At the harmonic transition-state theory on RPBE//rev-vdW-DF2 level, CH3CH2OH* dissociation to CH3CHOH* + H* on CO/Ru(0001) with 9.8 CO species/nm² (slab area 1.02 × 10⁻¹⁴ cm² per cell) (remark: the barrier may be too high, as the path starts above the reactants' lowest state; any barrier to entering the layer is left out) shows a log10(sr) at 300 °C, with sr the reactive sticking coefficient without blocking by the layer of -21.4.